| compound | symmetry | case | method | result |
|---|---|---|---|---|
| orthorhombic Au$_{2}$CoLa$_{5}$ (010) | Pbam | 18.6 Å thick | r²SCAN+rVV10 | near-Fermi-level density of states (DOS, window half-width ≈ 0.2 eV) 0.957 states/eV per atom |
| Cu5Ge | Cmmm | - | r²SCAN-L | near-Fermi-level density of states (DOS, window half-width ≈ 0.2 eV) 0.306 states/eV per atom |
| orthorhombic Ga$_{2}$RhMg$_{3}$ (010) | Immm | 8.8 Å thick | r²SCAN | near-Fermi-level density of states (DOS, window half-width ≈ 0.2 eV) 0.424 states/eV per atom |
| Zr2NbAu | P4/mmm | - | SCAN+rVV10 | near-Fermi-level density of states (DOS, window half-width ≈ 0.2 eV) 0.979 states/eV per atom; Fermi velocity averaged over the Fermi surface 3.994 10⁵ m/s |